Computed values

Q: What does one-shot HSE06 on r2SCAN+rVV10 orbitals and geometries give for a vacuum-separated HfO2 (111) slab containing 5 cation planes and constructed from the non-centrosymmetric orthorhombic structure (space group Pca2_1) (polar axis c, with 2 H2O taken up on each face and 1 × (H⁺ taken off on the positive face and H⁺ added on the negative face) per 45 Å² cell) (remark: not checked against measurements)?
A: The surface energy per unit area (mean of both faces, relative to the crystal and free H2O at 0 K) is 0.4 J/m^2, the E_form from bulk monoclinic P21/c and free molecular H2O at 0 K is 175.7 meV per cation, the energy of the uncleaved crystal above the bulk monoclinic phase (space group P21/c) is 71.9 meV per cation and the energy change per cell on H2O uptake, relative to the bare film (negative if favourable) is -5.530 eV.